{"compound": "Si", "system": "In–Te complex (In_{Si}–Te_{Si}), charge 0, spin 1/2, about C3v symmetry, nucleus: In with 3 Si at 2.50 Å and 1 Te at 2.85 Å, part of the defect, 4.35 Å from the atom with the most spin", "method": "DD-PBE0 on HSE06 geometries", "remark": "the cell is far too small for this state", "Voronoi atomic spin population ρ [electrons]": 0.012}
{"compound": "Br-terminated Ge(100)-(2×1) (one Br per dimer atom)", "system": "etch step (*Ge)2GeBr2 + H2O(g) → (*Ge)GeBr2(OH) + *GeH (H2O breaking the Ge-Ge back bond; once the site has reacted with 1 Br2), simulation cell of 1.28 nm²", "method": "HSE06-D3(BJ)//r2SCAN+rVV10", "remark": "r2SCAN+rVV10 missed its lab check on barriers; a higher saddle may lie on the way; includes the strain of a crowded layer; one ligand starts as a bridge to another atom; other bonds change too; the saddle covers only a later part of the step", "energy barrier from the adsorbed reactants to the transition state [eV]": 0.72, "TS energy relative to isolated reactants [eV]": 0.46, "overall Ea (max. rise from any state to a later state) [eV]": 0.72}
{"compound": "Si substitutional at the S site of freestanding single-layer 1T-ZrS₂", "method": "r2SCAN+rVV10", "remark": "a shallow level, mostly set by the cell's size; depends on the cell's size; such values missed their lab check", "(2+/1+) level relative to the valence band maximum [eV]": 1.04, "(2+/1+) level's depth below the conduction band minimum [eV]": 0.50, "position of the +2/+1 defect transition level relative to E_vac [eV]": -5.76}
{"compound": "HfO₂", "space_group": "Pca2₁, #29", "system": "F–Zr complex (F_{O}–Zr_{Hf}), charge 0, spin 1/2, on the O site with 3 Hf at a mean 2.10 Å, about C1 symmetry, nucleus: Zr with 6 O at 2.10 to 2.38 Å and 1 F at 2.21 Å, part of the defect and with the most spin", "method": "r2SCAN on HSE06 geometries", "remark": "not checked against measurements; the electron may be partly the host's own", "⁹¹Zr quadrupole coupling constant CQ [MHz]": 23.8}
{"compound": "surface reaction NHN_ads → NH_ads + N_ads on single-crystal Pt(111)", "method": "RPBE//rev-vdW-DF2", "remark": "not checked against measurements", "energy change of the surface reaction, each species adsorbed on its own [eV]": -0.38}
{"compound": "gas-phase dissociation ScCp2Br⁻ → ScCp2 + Br⁻", "method": "ωB97M-V//ωB97X-D3(BJ)", "remark": "not checked against measurements", "energy of dissociation at 0 K [eV]": 1.84}
{"compound": "cubic Y₂O₃", "system": "migration of the Be_{Y}–V_{Y} pair, path: the lowest for long-range travel, charge -4", "method": "DFT (r2SCAN)", "remark": "the pair may not be bound; a rival form or path lies close; not checked against measurements", "migration volume (positive if pressure raises the barrier) [Å³]": 2.5, "rate of change of the diffusion barrier with equibiaxial tensile strain in the (001) plane, lowest value over orientations [meV/%]": -155, "highest slope of migration energy vs. tensile biaxial strain in the (001) plane among hop orientations [meV/%]": 98, "smallest signed change in migration barrier per unit tensile strain over all orientations, uniaxial stress along [110] [meV/%]": -108, "largest (most positive) strain coefficient of the migration energy among orientations, under uniaxial tension along [110] [meV/%]": 53}
{"compound": "the reaction SiHCl3* → SiCl3* + H* on Si-terminated tetragonal WSi2(112) precovered with 9.6 CO per nm²", "system": "1.24 nm² cell", "method": "harmonic transition-state theory on optB88-vdW//rev-vdW-DF2", "remark": "the same calculation in rev-vdW-DF2 missed its lab check on clean surfaces' barriers; the layer has a lower arrangement that the search missed; the barrier may be far too high, as the path may not begin at the reactant's lowest pose; the saddle has no imaginary mode on a rigid slab; a structure isn't fully relaxed; the surface itself rearranges; counts from the reactant's rearranged layer; the top may be too high, as its layer is in a higher form than the reactant's; the search may have missed a lower arrangement of the layer; may include a further rebuilding of the surface; the layer is metastable; the saddle is mainly another motion than the bond's breaking; may be too fast, as any rise to the separated fragments isn't counted", "log10 of the reactive sticking coefficient at 300 °C, neglecting site blocking by the layer": -13.6}
{"compound": "non-crystalline Ga-Zn oxide of metal composition Ga:Zn = 1:5", "system": "Ga atom (bonded to 4 O; 2.37 Å from the defect) at interstitial H (charge -1; as a hydroxyl; nearest metals Ga at 2.4 Å, Zn at 2.4 Å, Zn at 2.8 Å, Zn at 3.0 Å and Zn at 3.1 Å)", "method": "LAK on r2SCAN geometries", "remark": "such values missed their lab check; a learned potential made the glass; metals trap two of the electrons, and in HSE06 such forms are almost never as stable as charge +1; includes a lasting rearrangement of the glass", "C_Q(⁷¹Ga) [MHz]": -5.8}
{"compound": "an extra Cl atom in amorphous Ta50C25N25", "system": "in one cell, at the most stable site, with nearby atoms Ta 2.40, Ta 2.44, C 2.56, Ta 2.63, C 2.75 Å away", "method": "DFT (r2SCAN)", "remark": "a most stable site has a host atom moved to another place, and a lower one may have been missed; a learned potential made the glass", "lowest of the three local vibrational mode (LVM) frequencies of Cl in the frozen host [cm-1]": 226, "rigid-host ν_vib(Cl) for the middle of the three modes [cm-1]": 289, "vibrational frequency ν_max of Cl (highest of 3 modes, fixed host) [cm-1]": 367}
{"compound": "the aqueous equilibrium [Cu(NO3)(H2O)5]⁺ ⇌ [Cu(NO3)(OH)(H2O)4] + H⁺", "system": "ligand, in any protonation state: nitrate", "method": "LC-ωPBE-D3(BJ)/SMD//B3LYP-D4 with no outer waters and a literature proton hydration energy", "remark": "the same calculation in ωB97M-V/SMD missed its lab check; the method's mean absolute error on like measurements is 4.1 log units", "pKa value at 25 °C": 7.7}
{"compound": "non-crystalline Ga-Zn oxide of metal composition Ga:Zn = 1:2", "system": "H atom (neighbours Zn at 1.70 Å (which has 3 O), Zn at 1.73 Å (2 O); nearest O at 2.75 and 2.79 Å) at an O vacancy holding two H (charge 0; as two H on metals; the missing O was bonded to 4 Zn; nearest metals Zn at 1.6 Å, Zn at 1.8 Å, Zn at 2.3 Å, Zn at 2.6 Å and Zn at 3.4 Å)", "method": "HSE06 on r2SCAN geometries", "remark": "such values missed their lab check, which had only other elements; a learned potential made the glass", "²H quadrupole coupling C_Q (eQV_zz/h) [MHz]": 0.057, "quadrupolar asymmetry": 0.43}
{"compound": "4H-SiC(0001) with one OH on every top-layer Si atom", "system": "ordered monolayer of the aminosilane C8H21NSi (O-H* + R-SiMe2(NMe2) → O-SiMe2R* + HNMe2, R = butyl), surface density 2.04 molecules per nm², 1 in each cell", "method": "optB88-vdW on rev-vdW-DF2 geometries", "remark": "this kind of calculation missed its lab check; on the hexagonally stacked one of this polytype's two terraces; such changes were mostly too negative; the uncoated slab has two close forms, which differ in work function", "Φ_coated − Φ_uncoated (step in E_vac at zero band bending) [eV]": 0.04}
{"compound": "lutetium-doped HfO₂ in the polar Pca2_1 phase, Lu on 6.25% of cation sites with compensating V_O on 1.56% of O sites", "system": "ε = -2% (biaxial), (001) film, Hf₃₀Lu₂O₆₃ SQS supercell, uniform P reversal along the tetragonal-mediated path", "method": "HSE06 on r2SCAN+rVV10 geometries", "remark": "not checked against measurements", "ferroelectric switching barrier [meV per formula unit]": 57.9}
{"compound": "molybdenum (100) surface, bare before adsorption, with 15.2 × 10¹⁴ Br atoms/cm² adsorbed", "system": "surface area of 0.79 nm² per cell", "method": "r2SCAN+rVV10", "remark": "a rebuilt layer, which a real surface needn't reach; r2SCAN+rVV10's magnetism here may be an artefact", "mean q_Bader(Mo) before modification, lifted surface Mo bonded to 4 added Br atoms [e]": -0.10, "final mean Bader charge on lifted surface Mo with 4 bonds to added Br [e]": 1.12}
{"compound": "a-InGaZnO₄ with 6.9 surface OH sites per nm²", "system": "band of the bend of OH bonded to Ga and In (the 2nd highest in wavenumber of 4 such; one mode per cell) at the reacting site before the step O-H* + WF6 → O-WF5* + HF, in-plane cell area of 1.2 nm²", "method": "r2SCAN+rVV10", "remark": "not checked against measurements; one small patch, and a learned potential made the glass", "per-cell infrared absorption intensity for light polarized normal to the surface [km/mol]": 8.2}
{"compound": "adsorbate-free Cu (100) facet", "system": "Mo atom (in C5MoO5; bonded to 5 C, and to 4 Cu of the surface) of reacted Mo(CO)6 (split into C5MoO5 (on Cu) and CO (on Cu)), adsorption density 0.99 nm⁻²", "method": "PBEsol ΔSCF on r2SCAN+rVV10 geometries", "remark": "not checked against measurements; other products may be lower; less sure for a transition metal in a compound", "Mo 3d5/2 core-level shift vs. Mo bonded to 6 C in gaseous molybdenum hexacarbonyl (adsorbate-free surface work function added) [eV]": -2.19}
{"compound": "reaction H2* → 2 H* on Al/Ir-terminated IrAl(110) precovered with 3.9 Al per nm²", "system": "in-plane cell area 1.02 nm²", "method": "harmonic transition-state theory on r2SCAN+rVV10//rev-vdW-DF2", "remark": "the same calculation in rev-vdW-DF2 missed its lab check on clean surfaces' barriers", "lg(k_fwd/s⁻¹) at 200 °C": -1.8, "lg(k_fwd/s⁻¹) at 300 °C": 0.2, "lg(k_fwd/s⁻¹) at 400 °C": 1.6, "log10 kb (s⁻¹ per site, unit coverages) at 300 °C": -10.4, "log10 of the reaction probability per gas-surface collision at 300 °C": -11.6}
{"compound": "(2×2)-O/Ru(0001), 0.25 ML in hcp hollow sites", "system": "band of the symmetric C-H stretch of CH3 bonded to Si (3 modes per cell) at the reacting site after the step SiMe3(NMe2) → SiMe3* + NMe2*, in-plane cell area of 1.0 nm²", "method": "rev-vdW-DF2", "remark": "such values missed their lab check in r2SCAN+rVV10; the product may have lower forms", "intensity-weighted band centre (harmonic) [cm-1]": 2929}
{"compound": "C", "space_group": "Fd-3m", "system": "Ge on C's site next to Mg on C's site, charge -1, spin 1/2, about Cs symmetry, nucleus: C with 4 C at 1.51 to 1.55 Å, 4.37 Å from the atom with the most spin, mean of 2 alike", "method": "r2SCAN on HSE06 geometries", "Voronoi atomic spin population ρ [electrons]": 0.013}
{"compound": "Mn(C₁₁H₁₂N)(CO)₃ in solid form", "system": "molecular solid, P1̄, 2 f.u. per primitive cell", "method": "rev-vdW-DF2", "remark": "this method missed its lab check on differences between like compounds; melting and decomposition are ignored; this method overstates metal-organics' vapor pressures, on average over tenfold; this functional's sublimation energies depend on the pseudopotentials", "log10 vapour pressure (Pa) at 25 °C": -2.8, "log10 vapour pressure (Pa) at 75 °C": 0.0, "log10 vapour pressure (Pa) at 125 °C": 2.0, "log10 vapour pressure (Pa) at 175 °C": 3.6, "sublimation temperature at 1 Torr vapor pressure [K]": 400}
{"compound": "amorphous InGaZnO_x (In/Ga/Zn molar ratio 5/1/3)", "system": "O atom (bonded to 2 In and 2 Zn at 1.97 to 2.20 Å), pristine, quenched model 6", "method": "r2SCAN with semicore states", "remark": "such values missed their lab check; a learned potential made the glass", "¹⁷O quadrupolar coupling constant C_Q [MHz]": 2.17}
{"compound": "decomposition of SiH₃Cl* to SiH₂Cl* + H* over Co/Si-terminated CoSi(100) in the presence of coadsorbed PF₃ (4.3 nm⁻²)", "system": "in-plane cell area 1.17 nm²", "method": "optB88-vdW//rev-vdW-DF2", "remark": "the same calculation in rev-vdW-DF2 missed its lab check on clean surfaces' barriers; it may split as it lands", "Ea from the adsorbed reactant [eV]": 0.15}
{"compound": "bilayer MgI₂ (parallel stacking) sliding AbC AbC to AbC BcA", "system": "stacking notation starts at the bottom, capitals mark anions", "method": "DFT (LDA)", "remark": "not checked against measurements; the LDA lacks long-range dispersion", "interlayer binding energy per unit area in AbC AbC stacking [meV/Å²]": 7.37}
{"compound": "hydroxylated α-Al₂O₃(0001) slab bearing 15.3 bridging OH per square nanometer of surface", "system": "band of the Al-O stretch of OH bonded to two Al (3 modes per cell) at the reacting site after the step O-H* + HfBr4 → O-HfBr3* + HBr, in-plane cell area of 1.4 nm²", "method": "r2SCAN+rVV10", "remark": "such values missed their lab check in r2SCAN+rVV10; the product may have lower forms; less sure, as it couples to atoms that were held", "position of the band's lowest-lying mode in the harmonic approximation [cm-1]": 695, "ν̃_harm of the band's highest-wavenumber component [cm-1]": 709}
{"compound": "the reaction Al(CH3CH(CH2)CH3)2(acac)* → Al(CH3CH(CH2)CH3)(acac)* + CH3CH(CH2)CH3* on Al/Cu-terminated θ-CuAl2(101)", "system": "acac: acetylacetonate", "method": "RPBE//rev-vdW-DF2", "transition-state energy referenced to the vapour-phase reactant [eV]": 1.51}
{"compound": "fluorinated rutile SnO₂(110) surface with F coverage of 9.3 nm⁻²", "system": "reaction Sn* + 4 F* + 2 Ga(NMe2)3(g) → Sn vacancy + SnF2(NMe2)2(g) + 2 GaF(NMe2)2(g) at a top Sn atom (originally bonded to 5 O and 1 F), surface area of 1.29 nm² per cell", "method": "HSE06-D3(BJ)//r2SCAN+rVV10", "remark": "r2SCAN+rVV10 missed its lab check on which materials etch; sensitive to the slab's thickness", "ΔE_overall per atom removed [eV]": 5.04}
{"compound": "vapor-phase elimination of atomic F from TiF₄(PH₃) to give TiF₃(PH₃)", "method": "CCSD(T)//ωB97X-D3(BJ)", "remark": "not checked against measurements; some of this molecule's thresholds have a large triples correction", "dissociation energy at 0 K [eV]": 5.56}
{"compound": "HfZrO₄", "space_group": "Pc, #7", "system": "Sr–Ta complex (Sr_{Hf}–Ta_{Hf}), polar orthorhombic phase, Hf and Zr in alternate (001) planes, charge 0, spin 1/2, about C1 symmetry, nucleus: Zr with 7 O at 2.01 to 2.33 Å, 2.1 Å from the atom with the most spin", "method": "PBEsol on HSE06 geometries", "remark": "this charge is never the stable one; the isotropic part lacks core polarization", "anisotropic component (A∥ − A_iso)/2 of the ⁹¹Zr hyperfine tensor [MHz]": 0.65}
{"compound": "manganese substituting for Sc at the Σ3 (112)[11̄0] symmetric tilt grain boundary in L1₂ Al₃Sc", "system": "areal solute density 1.22 atoms/nm²", "method": "r2SCAN + Landauer transport", "remark": "this method missed its lab check on pure metals' clean boundaries; what a magnetic solute adds depends strongly on the functional; may not be converged", "spin-up specific resistance [fΩ m²]": 4.06, "spin-down specific resistance [fΩ m²]": 3.62}
{"compound": "reaction Co(acac)2* → Co(acac)* + acac* on Si-terminated CoSi2(111) precovered with 16.1 Si per nm²", "system": "1.49 nm² cell, acac: acetylacetonate", "method": "harmonic transition-state theory on rev-vdW-DF2", "remark": "this method missed its lab check on clean surfaces' barriers; the barrier may be too high, as the path starts above the reactants' lowest state; the program warned about an electronic state; may be too fast, as any rise to the separated fragments isn't counted", "lg(k_fwd/s⁻¹) at 200 °C": 3.5, "lg(k_fwd/s⁻¹) at 300 °C": 5.3, "lg(k_fwd/s⁻¹) at 400 °C": 6.5, "log10 of the reaction probability per gas-surface collision at 300 °C": 0.0}
{"compound": "Ta(110) (clean surface)", "system": "ordered monolayer of the phosphonic acid C4H11O3P (R-PO(OH)2 → RPO3* + H2, R = butyl), surface density 4.35 molecules per nm², 1 in each cell", "method": "BEEF-vdW on rev-vdW-DF2 geometries", "remark": "this kind of calculation missed its lab check; such changes were mostly too negative", "work function change upon coating [eV]": -2.04}